| crystal | system | method | remark | difference of the Ag 3d binding energy from that of gaseous AgCl (the solid's counted from the valence band maximum of amorphous In3GaZn2O8, and the gas's from the vacuum level) [eV] |
|---|---|---|---|---|
| all-amorphous HfO2-on-In3GaZn2O8 stack | added Ag atom (bonded to 3 O at 2.18 to 2.35 Å and 1 Zn at 2.59 Å; 0.5 Å into the amorphous In3GaZn2O8 from the interface) at interstitial Ag (charge +1; 0.5 Å into the amorphous In3GaZn2O8 from the interface) in a stack | PBEsol ΔSCF on HSE06 geometries | atoms' shifts narrowly missed their lab check; one small model of the interface; includes a wider rearrangement of the stack; atoms move off their sites | -9.28 |